Computed values

crystal & symmetry & functional & remark & result \\
\hline
Li4MnCr3(PO4)4 & Pm & hybrid DFT (HSE06) & - & computed min. direct gap 3.49 eV \\
Ni2 P1 Sr1 & R-3m, rhombohedral & DFT (r2SCAN) & - & absorption cross section per unit volume of a small sphere in water from 400 to 700 nm 26 μm²/μm³; absorption cross section per unit volume of a small sphere in water from 700 to 1350 nm 6.4 μm²/μm³ \\
Y2Ga3Al3 & R-3m & DFT (r2SCAN) & metallic, and in good metals electrons carry most of the heat & bulk modulus divided by modulus of rigidity 1.63; longitudinal sound velocity 5.11 km/s; vt 2.97 km/s; average speed of sound 3.30 km/s; ΘD 366 K; κ_min 0.86 W m⁻¹ K⁻¹ \\
In3 La1 S6 & P21/m, monoclinic & DFT (r2SCAN) & - & elastic stiffness C46 -1.0 GPa \\
ZrTeSe & C2/m & r2SCAN+rVV10 & - & main component Vzz of the EFG tensor at Se 2.10 ×10²¹ V/m²; asymmetry parameter of the electric field gradient at Se 0.34 \\
B4 La5 N9 & Pbcm, orthorhombic & DFT (r2SCAN) & - & average electron effective mass 1.40 m₀ \\
C1 F1 K1 Mn1 O3 & P-6c2, hexagonal & GW (G₀W₀@r2SCAN) & - & computed VBM–CBM gap 6.04 eV \\
Ba4 Bi4 Sn1 & P42/nmc, tetragonal & hybrid DFT (HSE06) & - & computed min. direct gap 0.11 eV; computed band gap with SOC 0.00 eV \\
Rb2NpTaS6 & R-3m & r2SCAN+rVV10 & - & average Bader volume per Rb atom 27.3 Å³; average Bader volume per Np atom 17.8 Å³; average Bader volume per Ta atom 11.8 Å³; average Bader volume per S atom 30.1 Å³ \\
Cs1 Ga1 O4 Sr2 & Cmcm, orthorhombic & DFT (r2SCAN) & - & r²SCAN energy gap without spin-orbit interaction 3.01 eV \\
Ag3 Au3 Pt2 & Immm, orthorhombic & DFT (r2SCAN) & - & E_f -0.04 eV atom⁻¹ \\
ZrSiP2 & Pm & DFT (r2SCAN) & - & L* value 75; a* (CIELAB colour) -2; CIELAB b* (+ yellow, − blue) -3; C* 4 \\
Sr3Rh3Ga8 & Immm & DFT (r2SCAN) & - & DOS at EF 0.52 per eV per atom \\
Ni1 O7 P2 & P-1, triclinic & r2SCAN+U & - & elastic stiffness C24 5.4 GPa; elastic stiffness C25 7.4 GPa; elastic stiffness C26 -13.3 GPa; elastic stiffness C34 1.4 GPa; elastic stiffness C35 15.9 GPa; elastic stiffness C36 -0.6 GPa \\
Pb1 Sr4 Tl3 & I4/mmm, tetragonal & DFT (r2SCAN) & - & Sr–Tl nearest-neighbor distance 3.51 Å; Sr–Pb nearest-neighbor distance 3.54 Å \\
Lu2Ni2In & P4/mbm & DFT (r2SCAN) & - & 5d orbital population per Lu atom (occupied states) 2.3; centroid of the occupied Lu 5d PDOS (EF = 0) -2.41 eV; 4f orbital population per Lu atom (occupied states) 14; centroid of the occupied Lu 4f PDOS (EF = 0) -4.62 eV; 3d orbital population per Ni atom (occupied states) 8.9; centroid of the occupied Ni 3d PDOS (EF = 0) -1.78 eV \\